DFT results

trigonal As3 Ga1 In2(11-20) surface (P3m1), t_film = 6.3 Å / LDA (remark: doubtful: it includes the strain energy of another functional's geometry) / surface energy per unit area 0.7 J/m2
monoclinic As4 La1 Sr2 Ta1(100) surface (C2/m), t_film = 7.1 Å / PBE / surface energy per unit area 1.1 J/m2
rhombohedral Cd1 Pb1(11-20) surface (R-3m), t_film = 11.8 Å / LDA (remark: doubtful: it includes the strain energy of another functional's geometry) / surface energy per unit area 0.5 J/m2
rhombohedral GaAs (gallium arsenide) (R-3m), (0001) facet, t_film = 13.3 Å / PBEsol+D3 (remark: doubtful: it includes the strain energy of another functional's geometry) / surface energy per unit area 1.4 J/m2; vs expt.: GaAs (zinc-blende, F-43m): surface energy 0.86 J/m² ((110) face)
BiSeI (Pnma), (010) surface, 6.3 Å film / RPBE (remark: doubtful: it includes the strain energy of another functional's geometry) / surface energy per unit area 0.2 J/m2
monoclinic Ge1 N4 Si2(010) surface (P21/m), t_film = 7.5 Å / PBE / surface energy per unit area 2.4 J/m2
hexagonal MoP (molybdenum phosphide) (P63/mmc), (10-10) facet, t_film = 11.1 Å / PBE (remark: doubtful: it includes the strain energy of another functional's geometry) / surface energy per unit area 1.4 J/m2
orthorhombic Al3 Cu2 Ir1(010) surface (Cmmm), t_film = 12.5 Å / PBEsol / surface energy per unit area 1.4 J/m2
Pd5Ni (P-3m1), (10-10) surface, 4.8 Å film / PET-OMat-S (machine-learned potential) / surface energy per unit area 1.5 J/m2
rhombohedral FePd (iron palladium) (R-3m), (10-10) facet, t_film = 5.5 Å / PBE / surface energy per unit area 1.6 J/m2
monoclinic Ge3 S1 Se1 Te1(010) surface (Cm), t_film = 8.0 Å / RPBE (remark: doubtful: it includes the strain energy of another functional's geometry) / surface energy per unit area 0.1 J/m2
rhombohedral NiAl (nickel monoaluminide) (R-3m), (11-20) facet, t_film = 6.8 Å / PBE / surface energy per unit area 1.7 J/m2
orthorhombic Hf1 O4 Sn1(010) surface (Cmmm), t_film = 3.4 Å / PBEsol / surface energy per unit area 2.1 J/m2
B2 FeRh (Pm-3m), (110) surface, 12.8 Å film / PBEsol (remark: doubtful: it includes the strain energy of another functional's geometry) / surface energy per unit area 2.2 J/m2
AgCu (P3m1), (11-20) surface, 8.2 Å film / LDA (remark: doubtful: it includes the strain energy of another functional's geometry) / surface energy per unit area 1.4 J/m2
ZrNbCN (R3m), (11-20) surface, 8.0 Å film / rev-vdW-DF2 (remark: doubtful: it includes the strain energy of another functional's geometry) / surface energy per unit area 3.2 J/m2
SnSi3C4 (P3m1), (11-20) surface, 8.0 Å film / PBEsol / surface energy per unit area 2.2 J/m2
orthorhombic dinickel silicide(100) surface, t_film = 9.8 Å / PBEsol / surface energy per unit area 2.1 J/m2
rhombohedral BiP (bismuth phosphide) (R3m), (11-20) facet, t_film = 10.2 Å / PBE (remark: doubtful: it includes the strain energy of another functional's geometry) / surface energy per unit area 0.4 J/m2
orthorhombic CoB (cobalt monoboride) (Pnma), (001) facet, t_film = 7.8 Å / PBE / surface energy per unit area 3.1 J/m2
hexagonal Al1 Au2 Sn1(11-20) surface (P-6m2), t_film = 4.1 Å / SevenNet-0 (machine-learned potential) / surface energy per unit area 0.4 J/m2
orthorhombic Pd1 S1 Se1(100) surface (Pca21), t_film = 5.8 Å / PBEsol / surface energy per unit area 0.5 J/m2
α-quartz silica(0001) surface, t_film = 7.3 Å / MACE-MPA-0 (machine-learned potential) / surface energy per unit area 2.2 J/m2; vs expt.: SiO2 (quartz, P3121): mean surface energy 0.78 J/m² (powder)
rhombohedral As3 Cd4 Rb1(11-20) surface (R-3m), t_film = 8.9 Å / PBEsol / surface energy per unit area 0.4 J/m2
Hg2SSe (P3m1), (11-20) surface, 6.4 Å film / PET-OMAD-S (machine-learned potential) / surface energy per unit area 0.2 J/m2
face-centered cubic gold(111) surface, t_film = 7.1 Å / LDA (remark: doubtful: it includes the strain energy of another functional's geometry) / surface energy per unit area 1.2 J/m2; vs expt.: Au (fcc, Fm-3m): mean surface energy 1.4 J/m²
rocksalt lutetium bismuthide(001) surface (Fm-3m), t_film = 9.2 Å / PET-OMat-S (machine-learned potential) / surface energy per unit area 0.5 J/m2
trigonal In1 N3 Sc1 Y1(11-20) surface (P3m1), t_film = 8.3 Å / PBEsol / surface energy per unit area 2.2 J/m2
alpha-chromium(111) surface, t_film = 6.5 Å / ADP (force field) / surface energy per unit area 2.5 J/m2; vs expt.: Cr (bcc, Im-3m): mean surface energy 2.32 J/m² (best value, extrapolated to 0 K)
In5P2As3 (R3m), (11-20) surface, 4.3 Å film / PBE / surface energy per unit area 0.4 J/m2
cubic Na2S (sodium sulfide) (Fm-3m), (110) facet, t_film = 6.8 Å / LDA / surface energy per unit area 0.5 J/m2
monoclinic C1 Ge1 Si1(010) surface (C2/m), t_film = 5.1 Å / SevenNet-0 (machine-learned potential) / surface energy per unit area 0.5 J/m2